Simulation summary

TiOBr [Pmmn]; r2SCAN+U+rVV10; mass-specific isochoric heat capacity at 298 K 0.441 J/(g K)
SrCa3Sn2 [Pmc2_1]; DFT-r2SCAN; ⟨ε_∞⟩ 13.58
CrPSe3S [C2/m]; r2SCAN+rVV10 and HSE06; centre of the most intense infrared absorption band 453 cm-1; integrated IR intensity (strongest peak) 822 km/mol; total infrared absorption intensity 1597 km/mol; highest polar LO phonon frequency 492 cm-1
Sc3As2Se [Immm]; DFT-r2SCAN; transition temperature T_c calculated with μ* set to 0.10 0.00 K; transition temperature T_c calculated with μ* set to 0.16 0.00 K
ErRu2Ge2 [I4/mmm]; DFT-r2SCAN; mean vibrational wavenumber of the Er sublattice 75 cm-1; mean vibrational wavenumber of the Ru sublattice 186 cm-1; mean vibrational wavenumber of the Ge sublattice 212 cm-1
double perovskite Ba2HoSbO6, conduction-band electrons; r2SCAN + spin-orbit coupling; Seebeck coefficient at 900 K and a carrier concentration of 1e+18 cm⁻³ -552 uV/K; Seebeck coefficient at 900 K and a carrier concentration of 1e+19 cm⁻³ -357 uV/K; Seebeck coefficient at 900 K and a carrier concentration of 1e+20 cm⁻³ -193 uV/K; Seebeck coefficient at 900 K and a carrier concentration of 1e+21 cm⁻³ -100 uV/K
BiSb3Te6 [Cm]; HSE06 + spin-orbit coupling; thermoelectric power of the undoped crystal at 300 K 32 uV/K; thermoelectric power of the undoped crystal at 600 K 39 uV/K; thermoelectric power of the undoped crystal at 900 K 31 uV/K
Ca3AlP3 [Cmce], at 300 K; DFT-r2SCAN; lattice thermal conductivity (κ_l) along [100] 2.7 W m⁻¹ K⁻¹; phonon thermal conductivity along b 2.7 W m⁻¹ K⁻¹; κ_lat (c axis) 3.4 W m⁻¹ K⁻¹
GaAl3Sb4 [P-43m], hole-type charge carriers; PBEsol on HSE06 bands + spin-orbit coupling; carrier drift mobility (300 K) 580 cm²/(V s); weighted mobility μ_w at 300 K 240 cm²/(V s); diffusivity D (T = 300 K) 15 cm²/s; carrier momentum relaxation time τ_m at T = 300 K 120 fs; percent of resistivity from LA and TA phonons (rounded to the nearest 5%) 30; 300 K effective mass for conductivity calculations 0.36 m_0
Y2MgVO6 [R-3]; r2SCAN+U (remark: has imaginary modes; without LO-TO splitting); maximum zone-center phonon frequency (no LO-TO splitting) 742 cm-1
CuIn5Se4S4 [P-42m]; r2SCAN + spin-orbit coupling (remark: The undoped crystal's own electrons and holes change the coefficient by 10 μV/K or more up to 10¹⁹ per cm³ at 600 K and up to 10²⁰ at 900 K, and the second set's often at heavier doping and lower temperature too. Those values, of which some even have their sign reversed, hang on the gap, and on giving electrons and holes the same relaxation time. r2SCAN usually makes a gap too narrow. HSE06 gives these bands a gap of 1.34 eV; The holes are so heavy that they may hop rather than move in bands, which the calculation assumes); Seebeck coefficient along a at zero doping and T = 600 K -438 uV/K; Seebeck coefficient along a at zero doping and T = 900 K -291 uV/K; undoped c-axis Seebeck coefficient at 600 K -455 uV/K; undoped c-axis Seebeck coefficient at 900 K -302 uV/K
Ge2ON2 [Cmc2_1]; DFT-r2SCAN (remark: signs depend on the cell's orientation); piezoelectric tensor component e15 0.27 C m⁻²; piezoelectric tensor component e24 0.10 C m⁻²; piezoelectric tensor component e31 0.08 C m⁻²; piezoelectric tensor component e32 -0.13 C m⁻²; piezoelectric tensor component e33 -0.33 C m⁻²
LaHBr2 [P63/mmc], at 600 K; r2SCAN+rVV10; median v_g of heat-carrying phonons along the κ_max direction 1.9 km s⁻¹; median heat-carrier lifetime in the most thermally conductive direction 7.1 ps
TlBa2CuHgO5 [I4mm]; DFT-r2SCAN (remark: has imaginary modes); phonon ω_min (imaginary modes negative) -83 cm-1
PtIn6Si2O9 [Fm-3m]; DFT-r2SCAN; mean Pt on-site force constant 302 N/m; mean In on-site force constant 160 N/m; mean Si on-site force constant 668 N/m; mean O on-site force constant 235 N/m
Sr2Cu2ZnO2S2 [I4/mmm], conduction-band electrons; HSE06 + spin-orbit coupling; Seebeck coefficient at 600 K and a carrier concentration of 1e+18 cm⁻³ -401 uV/K; Seebeck coefficient at 600 K and a carrier concentration of 1e+19 cm⁻³ -211 uV/K; Seebeck coefficient at 600 K and a carrier concentration of 1e+20 cm⁻³ -70 uV/K